Calculated properties

[r2SCAN+SOC] Cd2 O12 Rb2 S3 (P2_13, cubic): valence-band spin splitting = 1 meV, conduction-band spin splitting Δ_c = 0.00 meV
[r2SCAN+U] NaMn(CO3)(PO4) (P21): E above hull = 13 meV/atom, density = 2.75 g/cm3
[r2SCAN] Ga1 Nb2 Ti1 (P4/mmm, tetragonal): plasma frequency ω_p = 4.72 eV, rms band velocity at the Fermi level = 3.86 ×10⁵ m/s, ρλ = 9.32 ×10⁻¹⁶ Ω m², lowest Drude plasma frequency = 3.62 eV, maximum plasma energy ħω_p = 5.18 eV, resistivity scaling figure of merit ρλ for the best axis = 8.04 ×10⁻¹⁶ Ω m²
[r2SCAN] CaSn(SO4)3 (R3c), 119Sn Mössbauer spectrum: Sn isomer shift δ (vs. CaSnO3 or SnO2) = -0.24 mm/s, quadrupole splitting (QS) at the Sn site = 0.13 mm/s, EFG tensor eigenvalue V_zz for Sn = -1.58 ×10²¹ V/m², Sn-site field-gradient asymmetry parameter = 0.00
[r2SCAN+U] Cu1 Ni1 O6 Te1 (P4_2nm, tetragonal): Te 5p orbital occupancy per atom = 1.2, centroid of the occupied Te 5p PDOS (E_F = 0) = -5.97 eV, O 2p orbital occupancy per atom = 5.0, centroid of the occupied O 2p PDOS (E_F = 0) = -3.22 eV
[r2SCAN] Ba5 Ga5 In1 (P-6m2, hexagonal): interband ε_2 at 3 eV = 15, interband ε_2 at 5 eV = 4.7
[r2SCAN] Y2Pt6Sn (C2/m): interband ε_2 at 3 eV = 13, interband ε_2 at 5 eV = 7.1
[r2SCAN] BiMg2O2(AsO4) (Cmcm): absolute value of eQV_zz/h at the magnesium nucleus = 6.39 MHz, maximum magnesium nuclear quadrupole resonance (NQR) frequency = 1.84 MHz, EFG tensor eigenvalue V_zz for As = -2.17 ×10²¹ V/m², As-site field-gradient asymmetry parameter = 0.72, absolute value of eQV_zz/h at the arsenic nucleus = 16.3 MHz, maximum arsenic nuclear quadrupole resonance (NQR) frequency = 8.85 MHz
[r2SCAN+rVV10] Tl2HgZrCl6 (R3): E above hull = 101 meV/atom, crystal binding energy relative to isolated atoms = 3.47 eV atom⁻¹, density = 4.59 g/cm3, E_form (SOC) = -1.494 eV atom⁻¹
[r2SCAN+U] CeTiO3Cl (C2/m): hole effective mass along b = 28 m₀
[r2SCAN] Ca2 Cu1 In8 (P4/mmm, tetragonal): ρλ figure of merit along the worst transport axis = 16.4 ×10⁻¹⁶ Ω m²
[r2SCAN+rVV10] KAg2SbS4 (I-42m): K 3p orbital occupancy per atom = 6.0, occupied K 3p band center relative to the valence band maximum = -13.65 eV, Ag 4d orbital occupancy per atom = 9.8, occupied Ag 4d band center relative to the valence band maximum = -3.61 eV, Sb 5s orbital occupancy per atom = 1.4, occupied Sb 5s band center relative to the valence band maximum = -11.61 eV
[r2SCAN] Au2 Ba1 Zn9 (I4_1/amd, tetragonal): Bader volume averaged over Ba sites = 24.8 Å^3, Bader volume averaged over Au sites = 22.5 Å^3, Bader volume averaged over Zn sites = 15.2 Å^3
[r2SCAN+rVV10] Cs1 Np2 Rb3 S6 (C2/m, monoclinic): ΔE to next VB (same spin) = 0.02 eV
[r2SCAN] BiGa2SbO8 (Cmmm): shortest Sb–O bond length = 1.97 Å, shortest Ga–O bond length = 1.98 Å, shortest Bi–O bond length = 2.05 Å
[r2SCAN] Ca1 Ge1 Si1 (R-3m, rhombohedral): light transmittance τ_v of a 10 nm layer = 27 %, energy width ΔE of the hyperbolic window = 0.10 eV, average imaginary part of the interband relative permittivity (800–2500 nm) = 1.7